Formula  Space group  System  Method  Ionization energy [eV]
ZnBeO2(102) surface  I-42d  O-terminated, with Zn2Be2O2 beneath, from the bulk band edges  HSE  7.50
Cs2CrO4(001) surface  Pnma  Cs-terminated, with 2 O beneath, from the bulk band edges  HSE  6.27
Cu2GaBSe4(101) surface  I-4  Se-terminated, with B, Se and Ga beneath, from the bulk band edges  r²SCAN  5.30
ZnGa2GeN4(110) surface  I-42m  N-terminated, with 2 Ga beneath, from the bulk band edges  r²SCAN  6.16
Ba3(AsO4)2  R-3m  (01-12) surface, ending in O over Ba, from the bulk band edges  r²SCAN  6.15
BaCu2S2  Pnma  (210) surface, ending in S over S and Ba, from the bulk band edges  r²SCAN  4.17
Ag3InAl2Se6(103) surface  I-4  terminated by 3 Se, with In2Al beneath, from the bulk band edges  r2SCAN+rVV10  5.93
C21H13CdNO4(1-10) surface  P-1  terminated by O (out of O2H), with 2 H, CH, OH (out of O2H) and H beneath, from the bulk band edges  r2SCAN+rVV10  6.51